Sr2Y4Cu2Fe2O13 (C2/c) by r2SCAN+U -> thermal-conductivity-weighted median phonon mean free path Λ50 at 300 K (Boltzmann transport, r2SCAN with Hubbard U) 31.5 nm, 4-phonon to total scattering rate ratio τ_4ph⁻¹/τ_tot⁻¹ for heat-carrying modes (phonon BTE, r2SCAN+U, 300 K) 6.7 %
tetragonal Li2BaSiSe4 (I-42m, tetragonal), temperature: 300, bands: hse06, carriers: holes, doping: 19 by AMSET (r2SCAN's bands fitted to HSE06's, with spin-orbit coupling) -> hole mobility at 300 K (AMSET) 18 cm2/V·s, μh (AMSET, 300 K, second-best axis) 20 cm2/V·s, polar optical phonon (POP) fraction of intrinsic hole scattering at 300 K 98 %, hole POP scattering rate at 300 K (undoped crystal) 125.5 per ps, hole mobility at p = 10¹⁹ cm⁻³ and 300 K (AMSET) 28 cm2/V·s, AMSET electrical conductivity at 300 K for a hole concentration of 10¹⁹ cm⁻³ 46 S/cm
monoclinic K5Na2LiSi8 (P21, monoclinic) by r2SCAN -> density ρ 1.71 g/cm3, signed distance to the hull of all other phases (positive above) 25 meV atom⁻¹, E_coh 2.96 eV per atom
BaZnH(BO3) (P-6) by HSE06 -> theoretical lowest direct bandgap 5.08 eV, density ρ 4.69 g/cm3, signed distance to the hull of all other phases (positive above) 57 meV atom⁻¹
BeCdZn2P4 (P21) by r2SCAN, on the structure from r2SCAN -> ε∞ (r2SCAN) 13.42
rhombohedral Sm6BeI12 (R-3, rhombohedral) by HSE06 (remark: 4f levels left out) -> theoretical lowest direct bandgap 0.81 eV
LaNi5Ge2 (Immm) by r2SCAN -> electrical resistivity due to phonon scattering at 300 K in the direction of highest conductivity (r²SCAN plus any spin-orbit coupling correction) 34.90 uOhm cm
high-pressure orthorhombic iron tetraphosphide by HSE06 -> theoretical energy band gap 1.9 eV; vs lab value: FeP4 (monoclinic, P21/c): band gap 0.32 eV (300 K, thermal gap, twice the resistivity activation energy, resistivity vs temperature)
orthorhombic Rb4NbInP4 (I222, orthorhombic) by r2SCAN -> density ρ 3.42 g/cm3, signed distance to the hull of all other phases (positive above) -6 meV atom⁻¹, E_coh 3.17 eV per atom
NiO2 (Fd-3m), (111) surface, no spin by r2SCAN+U (remark: may be polar) -> γ_surf 2.2 J/m^2
Dy5Se6S (C2/m) by r2SCAN+rVV10 -> majority-minus-minority spin polarisation of the current 0.00 %, rms electron velocity at the Fermi level 6.03 10⁵ m/s, lowest Drude plasma frequency in any crystal direction 0.78 eV, ρ × λ 69.7 10⁻¹⁶ Ω m², best-axis resistivity scaling figure of merit ρ0 × λ 29.8 10⁻¹⁶ Ω m², ρλ along the worst axis 455.0 10⁻¹⁶ Ω m²
monoclinic YSiHBrF3 (P2/m, monoclinic) by r2SCAN with independent particles and HSE06's gap, at long wavelengths -> IPA birefringence Δn(0) in the static limit 0.182, long-wavelength refractive index (IPA) 1.69